crystal, space group, system, theory, remark, result
wurtzite AlN co-doped with Ca (16.7% of cation sites) and Zr (16.7% of cation sites), -, "(0001) film, +1% biaxial strain, one Al32Ca8Zr8N48 SQS", DFT (LDA), the same calculation in HSE06 missed its lab check, calculated VBM–CBM gap (counting any defect levels) 1.48 eV
solid Mn(CO)5Br, -, "molecular crystal, space group Pnma, 4 formula units per primitive cell", rev-vdW-DF2, -, Mn-Br bond length (avg.) 2.527 Å; Mn-C bond length (avg.) 1.845 Å; closest intermolecular Br···C contact 3.56 Å; closest intermolecular O···C contact 3.21 Å; shortest intermolecular O···O distance 3.07 Å; closest intermolecular Br···Mn contact 4.25 Å
polar orthorhombic (Pca21) ZrO2 with In on 12.5% of the cation sites and Ta on 12.5% of the cation sites, -, "stress-free, one quasi-random Zr24In4Ta4O64 cell", r2SCAN+rVV10, -, effective coordination of O atoms 3.3; average bond distance of O to its bonded neighbors 2.130 Å
β-gallium sesquioxide, -, "complex of the O self-interstitial and Si incorporated on the Ga sublattice, energetically preferred configuration in each charge state", DFT-r2SCAN, not checked against measurements, charge-state transition level (+/-) referenced to the VBM 1.90 eV; pressure coefficient of the (+1/-1) charge transition level with respect to the valence band edge -1 meV/GPa; pressure coefficient of the depth of the (+1/-1) charge transition level below the conduction band edge 46 meV/GPa
the reaction CHCHCHCHC* → CHCHCHC* + CH* on Ir(111), -, -, harmonic transition-state theory on rev-vdW-DF2, this method missed its lab check on barriers, "200 °C forward rate constant, log10(k/s⁻¹) 2.0; 300 °C forward rate constant, log10(k/s⁻¹) 4.0; 400 °C forward rate constant, log10(k/s⁻¹) 5.5; log10 of the backward rate constant in site⁻¹ s⁻¹ at 300 °C and unit coverages 2.7"
diamond cubic elemental silicon, -, "complex of In on a lattice site and B on a lattice site, energetically preferred configuration in each charge state", DD-r2SCAN, the spin is unsure, charge-state transition level (0/-) referenced to the VBM 0.21 eV; pressure coefficient of the (0/-1) charge transition level with respect to the valence band edge -8 meV/GPa; pressure coefficient of the depth of the (0/-1) charge transition level below the conduction band edge -9 meV/GPa
a-Si:H with C_H = 10 at.% (simulation cell: H12Si108), -, "one CH4 molecule, site: one cell's bottleneck, ring: 11 Si, center to nearest atom of undisturbed glass: 0.84 Å, shortest contact: H–H 1.86 Å", rev-vdW-DF2 on r2SCAN+rVV10 geometries, not checked against measurements; a learned potential made the glass, "permeation barrier (highest point on the lowest-barrier path through the glass, relative to the free gas) 3.30 eV; diffusion barrier (highest point on the lowest-barrier path through the glass, relative to the lowest-energy site) 2.63 eV"
gaseous Hthd, -, "name: 2,2,6,6-tetramethyl-3,5-heptanedione (enol)", ωB97M-V without VV10//ωB97X-D3(BJ), -, total dipole moment 2.82 D; mean electronic polarisability at zero frequency 21.9 Å^3
amorphous Al2O3 with 7.2 OH per nm², -, "O atom (bonded to H and C; donating an H bond to O) of intact adsorbed HCOOH, coverage 0.90 per nm²", HSE06 ΔSCF on r2SCAN+rVV10 geometries, "not checked against measurements; one small patch, and a learned potential made the glass; the surface is metastable, as it has a lower form; at best metastable, as a reacted form is lower; less sure, as electrons probably drifted into a level that the hole pulls down", BE(O 1s) − BE(O 1s of O bonded to H and C in gaseous HCOOH) -1.08 eV
β-Si3N4, P63/m, K on Si's site, DFT-r2SCAN, this charge state isn't settled, "shortest K–N separation, defect charge +2 2.25 Å; K displacement from the ideal lattice site, charge state +2 1.44 Å; shortest K–N separation, defect charge +1 2.26 Å; K displacement from the ideal lattice site, charge state +1 1.37 Å; shortest K–N separation, defect charge -2 2.44 Å; K displacement from the ideal lattice site, charge state -2 2.33 Å"
monoclinic hafnium(IV) oxide, -, "As incorporated on the O sublattice, 4e Wyckoff site with mixed coordination by hafnium (3) and oxygen (1), ⟨d⟩ = 2.19 Å over all neighbours", DFT-r2SCAN, -, "shortest As–O separation, defect charge +1 2.01 Å; As displacement from the ideal lattice site, charge state +1 1.31 Å; shortest As–Hf separation, defect charge -1 2.43 Å; As displacement from the ideal lattice site, charge state -1 0.93 Å"
hexagonal lanthanum sesquioxide, -, Na incorporated on the La sublattice, DFT-r2SCAN, this charge state isn't settled, "net atomic charge of Na from Bader analysis, defect charge state +1 0.87 e"